Br3CaTl (Cmcm, orthorhombic) by r2SCAN with spin–orbit coupling -> valence-band spin splitting 0.00 meV, valence-band spin-splitting coefficient α 0.00 eV Å, conduction-band spin splitting Δc 0.00 meV, k-linear conduction-band spin-splitting coefficient 0.00 eV Å
Ni3PtAl4 (R3) by DFT-r2SCAN -> stiffness coefficient c15 -0.6 GPa
Ge6TaV2 (C222, orthorhombic) by DFT-r2SCAN -> Vzz(Ta) 2.79 ×10²¹ V/m², electric field gradient asymmetry η at the tantalum nucleus 0.82, Ta quadrupolar coupling magnitude 214 MHz, maximum tantalum nuclear quadrupole resonance (NQR) frequency 42.5 MHz, Vzz(V) 1.20 ×10²¹ V/m², electric field gradient asymmetry η at the vanadium nucleus 0.51
BrCs4HI2 (P2/m, monoclinic) by r2SCAN+rVV10 -> energy separation between the two highest valence bands 1.09 eV
BSc6Se5 (C2/m, monoclinic) by DFT-r2SCAN -> formation energy -1.70 eV/atom
C2GeMo4Sn (P-6m2, hexagonal) by DFT-r2SCAN -> average QTAIM atomic volume of Mo 13.6 Å^3, average QTAIM atomic volume of Sn 21.5 Å^3, average QTAIM atomic volume of Ge 17.1 Å^3, average QTAIM atomic volume of C 9.6 Å^3
Fr6I2Br3 (C2/m) by r2SCAN+rVV10 -> total magnetic moment per atom 0.08 μ_B/atom
Hf2PdZr2 (C2/m, monoclinic) by DFT-r2SCAN -> 400–700 nm absorption cross section per volume of a sphere in water in the small-particle limit 16 μm²/μm³, 700–1350 nm absorption cross section per volume of a sphere in water in the small-particle limit 4.4 μm²/μm³
ScIr2Ga2 (P4/mbm) by DFT-r2SCAN -> number of 4p electrons per gallium atom in filled states 2.3, band center ε_4p − EF of occupied Ga states -4.65 eV
Fe6P4Ti (P-6m2, hexagonal) by DFT-r2SCAN -> average volume per atom 11.6 Å³ per atom
SeTe2Y3 (C2/m, monoclinic) by r2SCAN+rVV10 -> N_4d(EF) of Y in states/(eV·Y atom) 0.65, N_5s(EF) of Te in states/(eV·Te atom) 0.007, N_5p(EF) of Te in states/(eV·Te atom) 0.059, N_4p(EF) of Se in states/(eV·Se atom) 0.031
Ag5GaSc6 (Cmmm, orthorhombic) by DFT-r2SCAN (remark: metallic, and in good metals electrons carry most of the heat) -> Pugh ratio (K/G) 2.38, longitudinal wave velocity 4.74 km/s, speed of sound (transverse waves) 2.46 km/s, Debye sound velocity vD 2.75 km/s, Debye temperature TD 303 K, glass limit of κ_lat 0.74 W/m·K
AlIr2Sr2 (Immm, orthorhombic) by DFT-r2SCAN -> formation energy -0.52 eV/atom
CuEuF6 (R-3, rhombohedral) by DFT-HSE06 -> calculated band gap Eg 3.87 eV
Br6InNa5 (C2/m, monoclinic) by r2SCAN+rVV10 -> average QTAIM atomic volume of Na 9.8 Å^3, average QTAIM atomic volume of In 28.9 Å^3, average QTAIM atomic volume of Br 42.0 Å^3
BaO6PdSe (P312, trigonal) by DFT-r2SCAN -> mean net atomic charge of Ba from Bader analysis 1.71 e, mean net atomic charge of Pd from Bader analysis 1.51 e, mean net atomic charge of Se from Bader analysis 2.86 e, mean net atomic charge of O from Bader analysis -1.01 e
Br4Cs3I3Pb2 (Immm, orthorhombic) by DFT-HSE06 -> calculated band gap Eg 2.38 eV
Li2O2 (Pnma, orthorhombic) by DFT-r2SCAN -> stiffness coefficient c44 22.8 GPa, stiffness coefficient c55 66.1 GPa, stiffness coefficient c66 22.9 GPa
AgFMoO3 (P21/m, monoclinic) by DFT-r2SCAN -> stiffness coefficient c46 -1.4 GPa
Fe4NbV (F-43m, cubic) by DFT-r2SCAN -> μ0M 0.81 T, spin polarization at EF -18 %
NbV2 (P63/mmc, hexagonal) by DFT-r2SCAN -> stiffness coefficient c11 265 GPa, stiffness coefficient c12 160 GPa, stiffness coefficient c13 164 GPa, stiffness coefficient c33 259 GPa, stiffness coefficient c44 37.0 GPa
CoO9Sb2Sr3 (C2/m, monoclinic) by r2SCAN+U -> hole effective mass along b 6.3 mₑ, hole effective mass mh* at 27° to the [10−1] axis 10 mₑ, hole effective mass mh* at 30° to the [101] axis 33 mₑ
GeRh2Zr (Cmcm, orthorhombic) by DFT-r2SCAN -> average QTAIM atomic volume of Rh 18.4 Å^3, average QTAIM atomic volume of Zr 13.2 Å^3, average QTAIM atomic volume of Ge 14.1 Å^3
Sc3Te4 (Cmmm, orthorhombic) by r2SCAN+rVV10 -> mean net atomic charge of Sc from Bader analysis 1.63 e, mean net atomic charge of Te from Bader analysis -1.23 e